Simulation summary

When a-B–Ge–Si–O (12.8 at.% B, 12.1 at.% Ge, 10.6 at.% Si and 64.5 at.% O) is calculated with r2SCAN with HSE06's shift (remark: a learned potential made the glass), the computed Tauc gap is 5.876 eV and the refractive index at 633 nm is 1.518.
We ran r2SCAN with HSE06's shift on a-GeTeSeS (atomic ratio Ge:Te:Se:S = 41:24:5:30) (remark: a learned potential made the glass; this method failed a lab check: Tauc gap, between like materials) and found that its computed Tauc gap is 0.873 eV.
When a-Si–Al–O–N (29.6 at.% Si, 12.1 at.% Al, 20.4 at.% O and 37.9 at.% N) is calculated with r2SCAN with HSE06's shift (remark: a learned potential made the glass), the computed Tauc gap is 4.906 eV and the refractive index at 633 nm is 1.870.
We ran r2SCAN with HSE06's shift on a-GeSiAsSe (atomic ratio Ge:Si:As:Se = 8:26:22:44) (remark: a learned potential made the glass; this method failed a lab check: Tauc gap, between like materials) and found that its computed Tauc gap is 1.794 eV.